amorphous Al2O3 with 7.2 OH per nm², MoOCl4 adsorbed on a full inhibitor layer of aniline (bound by aniline + OH* → C6H6N* + H2O; 4.5 per nm²), 1.11 nm² cell by transition-state theory on optB88-vdW//r2SCAN+rVV10 (remark: not checked against measurements; one patch of a glass that a learned potential made; the adsorbed precursor is ionized, so this holds only at about one per cell; the slab has a lower form; with estimated vibrations) → E_a(molecular desorption, 400 °C) in the Arrhenius rate law 0.75 eV, lg(k_des/s⁻¹), molecular desorption, T = 250 °C 9.0, lg(k_des/s⁻¹), molecular desorption, T = 400 °C 10.7, lg(k_des/s⁻¹), molecular desorption, T = 550 °C 11.7